[scalar-relativistic CCSD(T)] Ge + W system (two neutral atoms in free space), lowest electronic state found, relative to the separated-atom limit (remark: not checked against measurements; lacks spin-orbit coupling, which matters here): interaction energy (1 Å apart) = 177.6 eV, interaction energy (1.1 Å apart) = 112.3 eV, interaction energy (1.2 Å apart) = 71.58 eV, interaction energy (1.4 Å apart) = 28.53 eV, interaction energy (1.5 Å apart) = 17.31 eV, interaction energy (1.6 Å apart) = 9.962 eV
[scalar-relativistic CCSD(T)] Co + Cu system (two neutral atoms in free space), lowest electronic state found, relative to the separated-atom limit (remark: not checked against measurements): interaction energy (1.6 Å apart) = 3.578 eV, interaction energy (1.8 Å apart) = 0.342 eV, interaction energy (2 Å apart) = -0.894 eV
[scalar-relativistic ωB97M-V] isolated neutral Ne–Ne diatomic system, lowest electronic state found, relative to the separated-atom limit (remark: the same calculation in r2SCAN missed its lab check on noble gases' repulsion below 80 eV): interaction energy (0.35 Å apart) = 733.1 eV, interaction energy (0.4 Å apart) = 514.7 eV, interaction energy (0.45 Å apart) = 368.6 eV, interaction energy (0.5 Å apart) = 269.4 eV, interaction energy (0.6 Å apart) = 153.2 eV, interaction energy (0.7 Å apart) = 95.53 eV
[scalar-relativistic ωB97M-V] Cr + Co system (two neutral atoms in free space), lowest electronic state found, relative to the separated-atom limit (remark: not checked against measurements): interaction energy (0.2 Å apart) = 11785.6 eV, interaction energy (0.25 Å apart) = 7142.0 eV, interaction energy (0.3 Å apart) = 4580.7 eV, interaction energy (0.35 Å apart) = 3102.5 eV, interaction energy (0.4 Å apart) = 2199.0 eV, interaction energy (0.45 Å apart) = 1570.7 eV